Simulation summary

According to r²SCAN, near-interfacial V_O with a neighboring 2 O → 2 N substitution in the a-SiO₂/a-InGaZnO₄ stack (model 2) (0.5 angstroms inside the InGaZnO₄ (amorphous) from interface 2) (remark: one site in one model; a metastable level in HSE06; the glass itself may hold the carrier; the defect moves or rebonds away from this site; includes a wider rearrangement of the stack; the same calculation in HSE06 missed its lab check) has a (-1/-2) charge transition level above the VBM of amorphous InGaZnO₄ of 1.03 eV. According to HSE06, a single oxygen vacancy flanked by 2 N that substitute for 2 O, near the interface of amorphous Al₂O₃ on amorphous InGaZnO₄ (0.4 angstroms inside the Al₂O₃ (amorphous) from interface 2) (remark: one site in one model; the defect moves or rebonds away from this site; includes a wider rearrangement of the stack; an unsure charge correction; this method missed its lab check) has a (+3/+2) charge transition level above the VBM of amorphous InGaZnO₄ of 2.40 eV.